{"formula": "BaGe7As3P9", "sg": "P1", "xc": "DFT (PBEsol)", "remark": "doubtful", "electron effective mass m* [m_0]": 0.53}
{"formula": "BiSb₃Se₆", "sg": "P2₁/m", "xc": "DFT (PBEsol)", "remark": "doubtful: the gap is so narrow that the bands may be inverted", "electron effective mass m* [m_0]": 0.15}
{"formula": "Cs₂H₄AsPO₈", "sg": "C2", "xc": "DFT (PBEsol)", "electron effective mass m* [m_0]": 0.60}
{"formula": "RhSeI", "sg": "P2₁/m", "xc": "SG4", "remark": "doubtful", "electron effective mass m* [m_0]": 0.34}
{"formula": "Cs₂Li₂TiTe₄", "sg": "P2", "xc": "DFT (r2SCAN)", "electron effective mass m* [m_0]": 1.76}
{"formula": "CsRbLi2Br4", "sg": "Imm2", "xc": "DFT (PBEsol)", "electron effective mass m* [m_0]": 0.37}
{"formula": "Zr₃SnO₈", "sg": "Immm", "xc": "DFT (r2SCAN)", "electron effective mass m* [m_0]": 0.67}
{"formula": "MoWOsTe₄", "sg": "P1̄", "xc": "PBEsol+U", "electron effective mass m* [m_0]": 0.77}
{"formula": "LaYCu₂Hf₄N₈", "sg": "Amm2", "xc": "DFT (r2SCAN)", "electron effective mass m* [m_0]": 0.60}
{"formula": "SrPb₃Zr₄Se₁₂", "sg": "Pm", "xc": "DFT (PBEsol)", "electron effective mass m* [m_0]": 0.62}
{"formula": "Rb2K2CdP2", "sg": "R-3m", "xc": "hybrid DFT (HSE06)", "electron effective mass m* [m_0]": 0.27}
{"formula": "Ag₃PO₃", "sg": "R3c", "xc": "DFT (PBEsol)", "electron effective mass m* [m_0]": 0.54}
{"formula": "InAl₄GaSe₅S", "sg": "Cm", "xc": "DFT (LDA)", "remark": "doubtful", "electron effective mass m* [m_0]": 0.40}
{"formula": "ZnCN₂", "sg": "I4̄2d", "xc": "mBJ", "electron effective mass m* [m_0]": 0.86}
{"formula": "Cs₄H₃Br", "sg": "Pmmm", "xc": "DFT (PBEsol)", "remark": "doubtful", "electron effective mass m* [m_0]": 0.61}
{"formula": "InGa₃Se₃S", "sg": "Pm", "case": "free-standing 2D crystal, 1 monolayer", "xc": "rVV10", "electron effective mass m* [m_0]": 0.18}
{"formula": "CaAl₂Se₄", "sg": "I422", "xc": "DFT (PBEsol)", "electron effective mass m* [m_0]": 0.37}
{"formula": "MgHg₂Zn₂Se₅", "sg": "I4̄m2", "xc": "PBEsol+D3(BJ)", "electron effective mass m* [m_0]": 0.04}
{"formula": "Ti2Ru3BiAs", "sg": "Cm", "xc": "DFT (r2SCAN)", "electron effective mass m* [m_0]": 0.41}
{"formula": "Sr₂SI₂", "sg": "C2/m", "xc": "HSE06+D3", "remark": "doubtful", "electron effective mass m* [m_0]": 0.77}
{"formula": "BaTlSb", "sg": "P6₃mc", "xc": "vdW-DF3-opt2", "electron effective mass m* [m_0]": 0.26}
{"formula": "ordered Sn₁.₅Si₁.₅N₄", "sg": "Pm", "xc": "PBEsol+D3(BJ)", "electron effective mass m* [m_0]": 0.30}
{"formula": "ordered Sr₀.₅Ca₁.₅Ge", "sg": "Pmc2₁", "xc": "DFT (PBEsol)", "electron effective mass m* [m_0]": 0.19}
{"formula": "K₂PdF₃Br", "sg": "Amm2", "xc": "GAM", "electron effective mass m* [m_0]": 1.27}
{"formula": "Cd₂Si₂Sb₃As", "sg": "C2", "xc": "GLLB-SC", "electron effective mass m* [m_0]": 0.05}
{"formula": "Mg₄SiGeO₈", "sg": "F4̄3m", "xc": "DFT (r2SCAN)", "electron effective mass m* [m_0]": 0.38}
{"formula": "NaRaIrH₆", "sg": "F4̄3m", "xc": "DFT (PBEsol)", "electron effective mass m* [m_0]": 0.68}
{"formula": "BiInSe₃", "sg": "Pnma", "xc": "GAM", "electron effective mass m* [m_0]": 0.39}
{"formula": "GaSF", "sg": "Pnnm", "xc": "DFT (r2SCAN)", "electron effective mass m* [m_0]": 0.36}
{"formula": "Hg2AlGa3Se4Te4", "sg": "C2", "xc": "GAM", "electron effective mass m* [m_0]": 0.13}
{"formula": "Hf2ZrS4Se2", "sg": "C2", "xc": "MGGAC", "remark": "doubtful", "electron effective mass m* [m_0]": 0.63}
{"formula": "GaB₃N₃P", "sg": "P3m1", "xc": "GLLB-SC", "electron effective mass m* [m_0]": 0.38}